Task: estimate the PBEsol on HSE06 geometries result for an O vacancy with added 2 F (charge 0; at the interface; nearest its centre are F at 1.0 Å, Hf at 1.6 Å and F at 1.7 Å) in a stack of o-Hf0.5Zr0.5O2(100)/a-SiO2 heterostructure (remark: atoms' shifts narrowly missed their lab check; one small model of the interface; the alloy is an ordered stand-in).
Answer: initial-state Zr 3d binding energy shift due to the defect, for a single atom 3.0 Å from the defect centre 0.06 eV, defect-induced initial-state O 1s binding-energy shift averaged over 2 atoms 3.1 Å from the defect center -0.23 eV, initial-state Si 2p binding energy shift due to the defect, for a single atom 3.2 Å from the defect centre -0.06 eV, initial-state O 1s binding energy shift due to the defect, for a single atom 3.3 Å from the defect centre -0.09 eV, initial-state O 1s core-level shift (CLS) in binding energy due to the defect for a single atom at 3.4 Å from its centre (lower in value of 2 inequivalent sites there) -0.37 eV and defect-induced initial-state O 1s binding-energy shift for one atom 3.4 Å from the defect center (higher-valued of 2 site types at that distance) -0.18 eV